We ran HSE06 + one-dimensional multiphonon theory on Be on Si's site in 4H-SiC (P63mc) (on the hexagonal site of Si, net spin 1 μB at charge -1 and 0 μB at charge -2) (remark: the carrier changes its orbital on the way; such values missed their lab check badly, and real capture can be far faster) and found that its direct nonradiative multiphonon electron capture cross section at T = 300 K, initial charge state -1 is 5.6e-22 cm², its direct nonradiative multiphonon electron capture cross section at T = 150 K, initial charge state -1 is 5.7e-23 cm², its direct nonradiative multiphonon electron capture cross section at T = 450 K, initial charge state -1 is 3.6e-21 cm², its Cn (300 K, direct multiphonon capture, defect charge q = -1 before capture) is 1.1e-14 cm³/s and its local Arrhenius activation energy of the electron-capture cross-section σn at about 300 K, trap charge -1 before capture is 0.11 eV.
We ran r2SCAN + one-dimensional multiphonon theory with HSE06 coupling on substitutional ruthenium on the hafnium site (RuHf) in monoclinic hafnium dioxide (No. 14) (total magnetic moment 1 μB for q = -1 and 0 μB for q = -2) (remark: depends on where the coupling is taken; such values missed their lab check badly, and real capture can be far faster) and found that its direct nonradiative multiphonon electron capture cross section at T = 300 K, initial charge state -1 is 1e-21 cm².
When As on O's site in β-Ga2O3 (C2/m) (on the O site with 3 Ga neighbours at a mean 1.91 Å, net spin 1 μB at charge 0 and 0 μB at charge -1) is calculated with HISS + one-dimensional multiphonon theory with HSE06 coupling (remark: one charge is never the lowest (negative U); such values missed their lab check badly, and real capture can be far faster), the direct nonradiative multiphonon electron capture cross section at T = 300 K, initial charge state 0 is 3.9e-16 cm².
When S on N's site in beta-Si3N4 (P63/m) (on the N site with 3 Si neighbours at a mean 1.74 Å, net spin 0 μB at charge -1 and 1 μB at charge -2, in a metastable form at charge -1) is calculated with HSE06 + one-dimensional multiphonon theory (remark: it has rearranged away from the named sites; one charge is never the lowest (negative U); from an extrapolated curve; such values missed their lab check badly, and real capture can be far faster), the direct nonradiative multiphonon electron capture cross section at T = 300 K, initial charge state -1 is 2.5e-17 cm², the direct nonradiative multiphonon electron capture cross section at T = 150 K, initial charge state -1 is 3.7e-18 cm², the direct nonradiative multiphonon electron capture cross section at T = 450 K, initial charge state -1 is 5.6e-17 cm², the Cn (300 K, direct multiphonon capture, defect charge q = -1 before capture) is 3.4e-10 cm³/s and the local Arrhenius activation energy of the electron-capture cross-section σn at about 300 K, trap charge -1 before capture is 0.06 eV.
We ran DD-r2SCAN + one-dimensional multiphonon theory with HSE06 coupling on substitutional osmium on the silicon site (OsSi) in alpha-quartz silicon(IV) oxide (No. 154) (total spin moment of 3 μB in the -1 charge state and 2 μB in the -2 charge state, with a metastable structure in the -2 charge state) (remark: the repulsion is overstated; depends on where the coupling is taken; such values missed their lab check badly, and real capture can be far faster) and found that its direct nonradiative multiphonon electron capture cross section at T = 300 K, initial charge state -1 is 1.8e-20 cm².
When an iridium interstitial (Ir_i) in gallium mononitride (total spin moment of 0 μB in the +3 charge state and 1 μB in the +2 charge state, with a metastable structure in the +2 charge state) is calculated with HSE06 + one-dimensional multiphonon theory (remark: one charge is never the lowest (negative U); the carrier changes its orbital on the way; the repulsion is overstated; such values missed their lab check badly, and real capture can be far faster), the σp(T = 300 K) for direct multiphonon capture of a hole at a defect of charge +2 is 1.7e-21 cm², the σp(T = 150 K) for direct multiphonon capture of a hole at a defect of charge +2 is 3.5e-23 cm², the σp(T = 450 K) for direct multiphonon capture of a hole at a defect of charge +2 is 1.2e-20 cm², the nonradiative hole capture coefficient at 300 K, direct multiphonon emission, for a centre initially in charge state +2 is 1.7e-14 cm³/s and the thermal activation energy of σp near 300 K, hole capture by the defect in charge state +2 is 0.13 eV.
When a hydrogen interstitial (H_i) in hafnon (hafnium(IV) silicate) (total magnetic moment 0 μB for q = +1 and 1 μB for q = 0) is calculated with HSE06 + one-dimensional multiphonon theory (remark: one charge is never the lowest (negative U); the carrier changes its orbital on the way; one vibration describes it poorly; such values missed their lab check badly, and real capture can be far faster), the σp(T = 300 K) for direct multiphonon capture of a hole at a defect of charge 0 is 1.1e-19 cm², the σp(T = 150 K) for direct multiphonon capture of a hole at a defect of charge 0 is 4.2e-20 cm², the σp(T = 450 K) for direct multiphonon capture of a hole at a defect of charge 0 is 3.8e-19 cm², the nonradiative hole capture coefficient at 300 K, direct multiphonon emission, for a centre initially in charge state 0 is 6.7e-13 cm³/s and the thermal activation energy of σp near 300 K, hole capture by the defect in charge state 0 is 0.06 eV.
We ran HSE06 + one-dimensional multiphonon theory on a hydrogen interstitial (H_i) in elemental silicon (total spin moment of 1 μB in the 0 charge state and 0 μB in the -1 charge state, with a metastable structure in the 0 charge state) (remark: one charge is never the lowest (negative U); other routes probably dominate; such values missed their lab check badly, and real capture can be far faster) and found that its direct nonradiative multiphonon electron capture cross section at T = 300 K, initial charge state 0 is 1.7e-19 cm², its direct nonradiative multiphonon electron capture cross section at T = 150 K, initial charge state 0 is 7.2e-21 cm², its direct nonradiative multiphonon electron capture cross section at T = 450 K, initial charge state 0 is 1.7e-18 cm², its Cn (300 K, direct multiphonon capture, defect charge q = 0 before capture) is 3.6e-12 cm³/s and its local Arrhenius activation energy of the electron-capture cross-section σn at about 300 K, trap charge 0 before capture is 0.14 eV.